We ran SevenNet-0 (machine-learned potential) on CuAgBiO3 (Pc, #7) (remark: doubtful: the cell and its end members may not have kept one structure) and found that its energy of mixing from Ag2BiO3 and Cu2BiO3 in the Pc structure is 22.83 meV/atom. When CuAg3Bi2O6 (Pc, #7) is calculated with AM05 (remark: doubtful: it includes the strain energy of another functional's geometry), the energy of mixing from Ag2BiO3 and Cu2BiO3 in the Pc structure is 19.49 meV/atom.